Computed values

We ran LDA on orthorhombic antipolar HfO$_{2}$ (space group No. 61, Pbca) containing scandium on 6.25% of its cation sites and charge-balancing oxygen vacancies on 1.56% of its O sites (on a (001) polar-phase template at 0% epitaxial strain, in its own energetically favored orientation, one Hf$_{30}$Sc$_{2}$O$_{63}$ quasirandom configuration) (remark: not checked against measurements) and found that its total energy difference with respect to the Pca2_1 ferroelectric film is -13.5 meV per formula unit.